First-principles data

r2SCAN meta-GGA predicts that Mn substituting for Al at the Σ3 (111)[1-10] symmetric tilt grain boundary in NiAl with the CsCl structure (substitutional at the most open Al site, one solute per 0.57 nm²) (remark: not checked against measurements) has a segregation energy from a substitutional site in bulk NiAl (negative if bound) of -0.13 eV.
RPBE gives P_Al substitutional defect at the coincidence-site interface of NiAl(110) and Ta-terminated WC-structured TaN(0001) (Γ = 1/1.51 atoms/nm², 13:20 interface supercell, twisted by 16.1°, TaN lattice strained 1.5% and -0.6%) (remark: not checked against measurements; an idealized interface, with no sites tried inside the TaN) a segregation energy from a substitutional site in bulk NiAl (negative if bound) (most stable site) of -1.52 eV.
RPBE predicts that Cl substituting for Ni at the coincidence interface of NiAl(110) with bcc Ta(110) (areal solute density 1/0.70 nm⁻², commensurate 2:3 surface cells, θ = 0°, ε(Ta) = 0.1%, 0.1%) (remark: not checked against measurements; an idealized interface, with no sites tried inside the Ta; the solute relaxes over 1 Å off that site) has a segregation energy from a substitutional site in bulk NiAl (negative if bound) (most stable site) of -1.48 eV.
DFT (PBEsol) gives Ti replacing Al at the coincidence interface of NiAl(110) with O-terminated α-quartz SiO2(0001) (Γ = 1/1.74 atoms/nm², 15:8 interface supercell, twisted by 30°, SiO2 lattice strained 2.9% and 0.8%) (remark: not checked against measurements; an idealized interface, with no sites tried inside the SiO2; the partner has distorted) a segregation energy from a substitutional site in bulk NiAl (negative if bound) (most stable site) of -0.87 eV.
r2SCAN meta-GGA gives the S-for-Al substitution at the coincidence-type interphase boundary between (110)-oriented NiAl and (0001)-oriented Ru (substituting on the most open Al site, one solute atom per 0.93 nm², matched at 8:15 surface cells, rotated by 30°, Ru strained by -0.2% and -2.2%) (remark: not checked against measurements; an idealized interface, with no sites tried inside the Ru) a segregation energy from a substitutional site in bulk NiAl (negative if bound) of -0.97 eV.
rev-vdW-DF2 predicts that Cl substituting for Ni at the coincidence interface of NiAl(110) with two sheets of graphene (one solute in every 1.04 nm², 9:20 surface cells coincident, 30° twist, graphene lattice strained by 0.8% and -1.2%) (remark: not checked against measurements; an idealized interface, with no sites tried inside the graphene; the solute relaxes over 1 Å off that site) has a segregation energy from a substitutional site in bulk NiAl (negative if bound) (most stable site) of -3.72 eV.